{"compound": "K₂SnTeO₆", "space_group": "R3", "method": "SevenNet-l3i5 (machine-learned potential)", "formation energy per atom [eV per atom]": -1.5}
{"compound": "MnIr₃ intermetallic", "space_group": "P4/mmm", "method": "PBEsol", "remark": "not the ground state", "V/N [A^3/atom]": 13}
{"compound": "Al₂PBi", "space_group": "I4̄2d", "system": "ε = +3% along [001], all other strain components zero", "method": "DSH", "calculated electronic band gap [eV]": 1.6}
{"compound": "AgAsS", "space_group": "Pnma", "method": "PBEsol", "remark": "without LO-TO splitting", "highest optical phonon frequency at Γ [1/cm]": 380}
{"compound": "BaPtInSn2", "space_group": "Imm2", "method": "PET-MAD-S 1.6 (machine-learned potential)", "lowest optical phonon frequency at Γ (imaginary shown as negative) [1/cm]": 59.93}
{"compound": "CdHg₂MgTe₄ (cadmium mercury magnesium telluride)", "space_group": "I4̄", "method": "MACE-MPA-0 (machine-learned potential)", "Hill shear modulus [GPa]": 13.37, "Young's modulus E in the Hill approximation [GPa]": 35.59, "C11 [GPa]": 45.96, "C12 [GPa]": 29.76, "C13 [GPa]": 29.66, "C33 [GPa]": 44.75}
{"compound": "Li₄CuNI₂", "space_group": "Immm", "method": "DD-PBE0", "calculated minimum direct band gap [eV]": 2.984}
{"compound": "AgPbInS₃ (silver lead indium sulfide)", "space_group": "Cm", "method": "SCAN+rVV10", "V/N [A^3/atom]": 26}
{"compound": "Ba₂Ta₂O₇ (barium tantalum oxide)", "space_group": "C2/m", "method": "HSE06+BSE", "binding energy E_b of the lowest-energy direct exciton [eV]": 1.453, "spectral position of the lowest-energy bright exciton [eV]": 4.539, "BSE refractive index at 589 nm": 1.915}
{"compound": "tetragonal silicon(IV) sulfide", "space_group": "I4̄2d", "system": "uniaxial [110] strain of +1.5%", "method": "PET-OMat-S (machine-learned potential)", "strain energy per atom [meV/atom]": 0.433, "stress along the uniaxial loading direction (positive for tension) [GPa]": 0.382}
{"compound": "MgYAu₂Cd₂ intermetallic", "space_group": "P3̄m1", "system": "+0.5% (0001) biaxial strain", "method": "PBEsol", "V/N [A^3/atom]": 21}
{"compound": "Cs₂TiF₄Cl₂", "space_group": "C2/m", "method": "HISS", "V/N [A^3/atom]": 27}
{"compound": "Mg₂PtSi (magnesium platinum silicide)", "space_group": "P6₃/mmc", "system": "in the unit cell of Mg₂PtAl", "method": "r2SCAN", "average nearest-neighbor distance [Å]": 2.675, "mean bond length between the Si site and its 3 nearest neighbours [Å]": 2.513}
{"compound": "B₄P₂AsSb", "space_group": "P4̄m2", "method": "r2SCAN", "hole effective mass m_h* harmonically averaged over directions [m_0]": 0.239}
{"compound": "Zn₄O₃S", "space_group": "I4̄2m", "system": "under an applied pressure of 12 GPa", "method": "HSE06", "calculated minimum direct band gap [eV]": 2.538}
{"compound": "BaNiIn intermetallic", "space_group": "P6̄m2", "method": "PBEsol", "density of states within about 0.2 eV of the Fermi energy [states/eV per atom]": 0.861, "Fermi-surface average of v_F [10⁵ m/s]": 3.906, "C11 [GPa]": 62.92, "C12 [GPa]": 66.00, "C13 [GPa]": 28.94, "C33 [GPa]": 51.31}